HSE predicts that Ba2ZnHfTe5 (space group No. 36) has a calculated bandgap of 0.78 eV.

HSE gives Sr2ScAlS5 (space group No. 36) a calculated bandgap of 2.97 eV.

HSE predicts that BaPtSnGe2 (space group No. 107) has a calculated bandgap of 0.00 eV.

r²SCAN gives ordered Ta0.5Nb0.5Mn (space group No. 225) a calculated bandgap of 0.00 eV.

HSE gives Pd7As2Te (space group No. 139) a calculated bandgap of 0.00 eV.

HSE gives K4Y3ScSe8 (space group No. 166) a calculated bandgap of 2.58 eV.

r²SCAN+rVV10 gives Ca3Ga2Bi4 (space group No. 15) a calculated bandgap of 0.00 eV.

HSE gives ordered Cs0.5Li0.5F (space group No. 15) a calculated bandgap of 8.56 eV.

HSE gives WNi5Rh6 (space group No. 12) a calculated bandgap of 0.00 eV.

HSE predicts that Y(HSO4)3·H2O (space group No. 2) has a calculated bandgap of 7.75 eV.

r²SCAN+rVV10 predicts that S2Cl2 (space group Fdd2) has a calculated bandgap of 2.85 eV.

HSE gives KTeO2F (space group No. 14) a calculated bandgap of 5.01 eV.

r²SCAN+rVV10 predicts that KPbCuCl4 (space group No. 11) has a calculated bandgap of 2.75 eV.

HSE gives LaPd2SnP (space group No. 129) a calculated bandgap of 0.00 eV.

HSE gives Na6(PO4)2·H2O (space group No. 15) a calculated bandgap of 6.46 eV.

HSE gives FeNiPt2 (space group No. 139) a calculated bandgap of 0.00 eV.